Computed values

r2SCAN meta-GGA gives Ca₂NiRhSi₂ (#115) an average atomic basin volume of calcium from Bader analysis of 14.9 Å^3, an average atomic basin volume of nickel from Bader analysis of 14.5 Å^3, an average atomic basin volume of rhodium from Bader analysis of 20.4 Å^3 and an average atomic basin volume of silicon from Bader analysis of 24.7 Å^3.
r2SCAN meta-GGA gives Sc2AuIn (Fm-3m) an average atomic basin volume of scandium from Bader analysis of 12.0 Å^3, an average atomic basin volume of gold from Bader analysis of 30.6 Å^3 and an average atomic basin volume of indium from Bader analysis of 28.9 Å^3.
r2SCAN+rVV10 predicts that C₁₇H₈F₃N₅ (#2) has an average atomic basin volume of carbon from Bader analysis of 9.4 Å^3, an average atomic basin volume of hydrogen from Bader analysis of 6.4 Å^3, an average atomic basin volume of nitrogen from Bader analysis of 16.6 Å^3 and an average atomic basin volume of fluorine from Bader analysis of 15.5 Å^3.
r2SCAN meta-GGA predicts that LiTiO(PO₄) (#62) has an average atomic basin volume of lithium from Bader analysis of 3.1 Å^3, an average atomic basin volume of titanium from Bader analysis of 7.0 Å^3, an average atomic basin volume of phosphorus from Bader analysis of 2.7 Å^3 and an average atomic basin volume of oxygen from Bader analysis of 14.5 Å^3.
r2SCAN+U predicts that AcMgPuO6 (P312) has an average atomic basin volume of magnesium from Bader analysis of 4.7 Å^3, an average atomic basin volume of actinium from Bader analysis of 22.8 Å^3, an average atomic basin volume of plutonium from Bader analysis of 12.9 Å^3 and an average atomic basin volume of oxygen from Bader analysis of 15.8 Å^3.
r2SCAN meta-GGA gives NbV₆Mo₂ (#12) an average atomic basin volume of niobium from Bader analysis of 16.3 Å^3, an average atomic basin volume of vanadium from Bader analysis of 12.6 Å^3 and an average atomic basin volume of molybdenum from Bader analysis of 18.6 Å^3.
r2SCAN meta-GGA gives Ti₂Mo₄Al₃C₃ (#15) an average atomic basin volume of titanium from Bader analysis of 9.6 Å^3, an average atomic basin volume of molybdenum from Bader analysis of 16.1 Å^3, an average atomic basin volume of aluminum from Bader analysis of 15.4 Å^3 and an average atomic basin volume of carbon from Bader analysis of 9.9 Å^3.
r2SCAN meta-GGA gives YCu₂Al₄ (#62) an average atomic basin volume of yttrium from Bader analysis of 15.3 Å^3, an average atomic basin volume of copper from Bader analysis of 24.8 Å^3 and an average atomic basin volume of aluminum from Bader analysis of 12.3 Å^3.
r2SCAN meta-GGA gives BaPa(PO₄)₂ (#15) an average atomic basin volume of barium from Bader analysis of 24.2 Å^3, an average atomic basin volume of protactinium from Bader analysis of 16.4 Å^3, an average atomic basin volume of phosphorus from Bader analysis of 2.7 Å^3 and an average atomic basin volume of oxygen from Bader analysis of 14.3 Å^3.
r2SCAN meta-GGA predicts that La₂Ir₄GaSi₃ (#115) has an average atomic basin volume of lanthanum from Bader analysis of 19.4 Å^3, an average atomic basin volume of iridium from Bader analysis of 22.8 Å^3, an average atomic basin volume of gallium from Bader analysis of 12.7 Å^3 and an average atomic basin volume of silicon from Bader analysis of 11.9 Å^3.
r2SCAN+U gives apatite-type Ba₅Mn₃O₁₂F an average atomic basin volume of barium from Bader analysis of 24.1 Å^3, an average atomic basin volume of manganese from Bader analysis of 7.8 Å^3, an average atomic basin volume of oxygen from Bader analysis of 16.0 Å^3 and an average atomic basin volume of fluorine from Bader analysis of 18.1 Å^3.
r2SCAN+rVV10 predicts that CH₄LiN₃ (#14) has an average atomic basin volume of lithium from Bader analysis of 3.2 Å^3, an average atomic basin volume of carbon from Bader analysis of 4.9 Å^3, an average atomic basin volume of nitrogen from Bader analysis of 16.1 Å^3 and an average atomic basin volume of hydrogen from Bader analysis of 3.4 Å^3.